| Crystal | Symmetry | Case | Method | Remark | Cleavage energy [J/m2] |
|---|---|---|---|---|---|
| Bi3Se4 | R-3m, No. 166 | freestanding sheet, 1L nanosheet | PBE+D3(BJ) | doubtful | 0.39 |
| ordered AlSe0.5S0.5 | P63mc, No. 186 | freestanding sheet, 3 layers thick | PBE+D3(BJ) | - | 0.28 |